First-principles data

Formula, Space group, System, Theory, Remark, Result
HfAgSi, P-6m2, -, rev-vdW-DF2, -, mean atomic volume 17.3 Å³ per atom
Mg2La2Pd, I4/mmm, +1.5% biaxial strain in the (001) plane, r²SCAN+SOC, -, calculated band gap 0.00 eV
K2LuGaO4, P2/m, -, DFT-PBEsol, without LO-TO splitting, top zone-centre optical mode 546 cm^-1
TiCo2Si, Fm-3m, -, r²SCAN-L, -, density of states within about 0.2 eV of the Fermi energy 0.244 states/eV per atom; mean Fermi velocity ⟨vF⟩ 3.758 10⁵ m/s; spin polarisation near the Fermi level 99.99 %; maximum site-projected spin moment 1.047 μ_B
Cd3Mg3S2Se4, P3m1, -, DFT-PBEsol, without LO-TO splitting, top zone-centre optical mode 362 cm^-1
aluminum orthoniobate, I-4m2, +2% biaxial strain in the (001) plane, PET-OMat-S (machine-learned potential), -, mean atomic volume 12.1 Å³ per atom
LiBSe2, I-42d, -, DFT (r2SCAN), -, electron effective mass m* 0.41 mₑ
BaZnOSe, P63mc, -, DFT (r2SCAN), -, hole conductivity effective mass (directional harmonic mean) 0.465 mₑ